Simulation summary

At the r²SCAN+rVV10 level, I41/amd Sn(100) on Fm-3m CoSi2(111) shows a work of separation (WoS) of 1.67 J m-2, a shortest film–substrate distance of 2.69 Å and a work function of Sn minus that of CoSi₂ of -1.10 eV.
At the r²SCAN+rVV10 level, ErMg(100) deposited on PtIn₂(111), fit 3 shows a work of separation (WoS) of 2.68 J m-2, a shortest film–substrate distance of 2.89 Å and a work function of ErMg minus that of PtIn₂ of -1.18 eV.
According to r²SCAN+rVV10 with HSE06 band edges, a RuAl₂(001)/TlAgTe(100) stack, fit 2 has a valence band offset (RuAl₂ relative to TlAgTe) of 0.630 eV and a conduction band offset (RuAl₂ relative to TlAgTe) of 0.344 eV.
According to r²SCAN+rVV10 with HSE06 band edges, P63/mmc Nb2AlC(0001) on Cmc21 SrBi2Ta2O9(110) (remark: this method failed a lab check: a barrier's change between two metals on one substrate) has an electron injection barrier of 0.356 eV and a hole injection barrier of 3.38 eV.
According to DFT-r2SCAN, Ta₂Ni₉Cu (P4/mmm, No. 123) has a modulus of elasticity in shear of 100 GPa and a modulus of elasticity in tension of 261 GPa.
According to r²SCAN+rVV10, PbTi₃O₇(001) deposited on BeS(111)A, fit 2 has a work of separation (WoS) of 0.950 J m-2, a shortest film–substrate distance of 1.56 Å and a dipole potential step across the interface of -0.906 eV.
According to DFT-r2SCAN, AlHf on amorphous HfO2 (remark: a learned potential made the glass; this method failed a lab check: effective work function on HfO₂) has a metal gate effective work function of 3.56 eV.
At the r²SCAN+rVV10 level, bilayer As₂Te₃ shows a normal traction–separation stiffness of 35.2 GPa/nm, an interfacial shear stiffness of 11.7 GPa/nm and an interlayer gap between outermost atomic planes of 3.12 Å.
According to r²SCAN+rVV10 with HSE06 band edges, Fm-3m Pd(100) on Pmc21 AlInN2(100) [wurtzite (11-20)], fit 3 (remark: this method failed a lab check: a barrier's change between two metals on one substrate) has an electron injection barrier of 0.993 eV and a hole injection barrier of 1.52 eV.
According to DFT-r2SCAN, YZrN₂ (R3̄m, No. 166) has a K_0 of 216 GPa.
According to r²SCAN+rVV10 with HSE06 band edges, the Au(100)/SiB₃(100) interface, fit 4 (remark: this method failed a lab check: a barrier's change between two metals on one substrate) has an electron injection barrier of 0.893 eV and a hole injection barrier of 1.30 eV.
At the DFT-r2SCAN level, Er₂OsAl₃ (P6₃/mmc, No. 194) shows a heat of formation of -0.68 eV atom⁻¹.
According to r²SCAN+rVV10, Ca₂GeO₄(010) deposited on cubic LaAlO₃(110) has a work of separation (WoS) of 1.73 J m-2, a shortest film–substrate distance of 1.97 Å and a dipole potential step across the interface of -1.53 eV.
According to r²SCAN+rVV10, Al(100) deposited on GdSb(100) has a work of separation (WoS) of 1.18 J m-2, a shortest film–substrate distance of 2.94 Å and a work function of Al minus that of GdSb of 0.206 eV.
At the r²SCAN+rVV10 level, NiS(112̄0) deposited on BaTe₃(100) shows a shortest film–substrate distance of 2.57 Å and a dipole potential step across the interface of 0.823 eV.
According to r²SCAN+rVV10 with HSE06 band edges, Im-3m V(100) on P63/mmc MgMoN2(10-10), fit 4 (remark: this method failed a lab check: a barrier's change between two metals on one substrate) has an electron injection barrier of 1.30 eV and a hole injection barrier of -0.0165 eV.
According to r²SCAN with HSE06 band edges, TiC/Si(001) (remark: this method failed a lab check: a barrier's change between two nitrides or other such compounds on Si or Ge) has an electron injection barrier of 0.235 eV and a hole injection barrier of 0.884 eV.
At the r²SCAN+rVV10 level, PtS2 on TiNBr shows an E_bind of 12.0 meV/Å^2, an interlayer separation of 3.44 Å and an interlayer dipole step of 0.0446 eV.
According to r²SCAN+rVV10 with HSE06 band edges, the cubic TaN(100)/ferroelectric orthorhombic HfO₂(100) interface (remark: this method failed a lab check: a barrier's change between two metals on one substrate) has an electron injection barrier of 1.19 eV and a hole injection barrier of 4.85 eV.
At the r²SCAN+rVV10 with HSE06 band edges level, a CdAs₂(100)/BaAgSb(0001) stack shows a valence band offset (CdAs₂ relative to BaAgSb) of -1.20 eV and a conduction band offset (CdAs₂ relative to BaAgSb) of -0.647 eV.
According to r²SCAN+rVV10 with HSE06 band edges, the LaTe(100)/Si₂CN₄(100) interface (remark: this method failed a lab check: a barrier's change between two metals on one substrate) has an electron injection barrier of 2.49 eV and a hole injection barrier of 3.28 eV.
At the r²SCAN+rVV10 level, Fm-3m Pt(100) on R-3m NaInS2(10-14) shows a shortest film–substrate distance of 2.31 Å and a dipole potential step across the interface of 2.07 eV.
According to r²SCAN+rVV10 with HSE06 band edges, P21/c LaTaO4(001) on Fd-3m Si(100), fit 4 has a valence band offset (LaTaO₄ relative to Si) of -3.58 eV and a conduction band offset (LaTaO₄ relative to Si) of 0.298 eV.
At the r²SCAN+rVV10 level, P42/mnm MgF2(110) on I-42d AgInSe2(101) shows a work of separation (WoS) of 0.571 J m-2, a shortest film–substrate distance of 2.30 Å and a dipole potential step across the interface of -0.281 eV.
At the r²SCAN+rVV10 with HSE06 band edges level, a PrNbO₄(221̄)/RbTmS₂(0001) stack (remark: 4f levels left out) shows a valence band offset (PrNbO₄ relative to RbTmS₂) of -4.44 eV and a conduction band offset (PrNbO₄ relative to RbTmS₂) of -2.38 eV.
According to r²SCAN with HSE06 band edges, Ni₂Si/BP(110) (remark: this method failed a lab check: a barrier's change between two contacts on one III–V crystal; this method failed a lab check: a barrier's change between two nitrides or other such compounds on Si or Ge) has an electron injection barrier of 1.27 eV and a hole injection barrier of 0.681 eV.
According to r²SCAN+rVV10 with HSE06 band edges, a Cu₂CdSnS₄(001)/InN(101̄0) stack has a valence band offset (Cu₂CdSnS₄ relative to InN) of 0.314 eV and a conduction band offset (Cu₂CdSnS₄ relative to InN) of 0.700 eV.
According to r²SCAN+rVV10, RuAl(100) deposited on SrZn₂P₂(0001), fit 2 (remark: this method failed a lab check: work of separation) has a work of separation (WoS) of 3.71 J m-2.
According to r²SCAN+rVV10 with HSE06 band edges, a Ga₂Se₃(010)/SrTiO₃(110) stack has a valence band offset (Ga₂Se₃ relative to SrTiO₃) of 2.38 eV and a conduction band offset (Ga₂Se₃ relative to SrTiO₃) of 1.10 eV.
According to r²SCAN+rVV10 with HSE06 band edges, I4/m XeIF7(110) on Pbca HfO2(010), fit 2 has a valence band offset (XeIF₇ relative to HfO₂) of -0.847 eV and a conduction band offset (XeIF₇ relative to HfO₂) of -2.16 eV.
At the r²SCAN+rVV10 with HSE06 band edges level, P63/mmc Ti3AlC2(0001) on I41/a AgTcO4(101) (remark: this method failed a lab check: a barrier's change between two metals on one substrate) shows an electron injection barrier of 0.0127 eV and a hole injection barrier of 2.50 eV.
According to a dielectric-dependent hybrid + SOC, Ba0.5Ca0.5TiO3/Ba0.5Pb0.5SnO3 on KTaO3(001) has a valence band offset (Ba₀.₅Ca₀.₅TiO₃ relative to Ba₀.₅Pb₀.₅SnO₃) of -0.0214 eV, a calculated energy gap of Ba₀.₅Ca₀.₅TiO₃ of 3.30 eV and a calculated energy gap of Ba₀.₅Pb₀.₅SnO₃ of 3.16 eV.